Computed values

Formula	Space group	Functional	Shear modulus [GPa]	Young's modulus [GPa]	experiment
pyrochlore gadolinium hafnate	-	r²SCAN	101	257	-
Rb6Co2O7	P2_1/c, #14	r2SCAN+U	17	44	-
chalcopyrite zinc tin arsenide	-	r2SCAN+rVV10	36	90	Young's modulus = 98 GPa
Li2Ba4Cd3As6	Cmcm, #63	r2SCAN+rVV10	33	80	-
Ti2Ni3Zn	P-3m1, #164	r²SCAN	56	152	-
MgRh3	Pm-3m, #221	r²SCAN	63	171	-
YCu2Si2	I4/mmm, #139	r²SCAN	80	198	-
Ti2Co3Pt3	Pmmm, #47	r²SCAN	119	300	-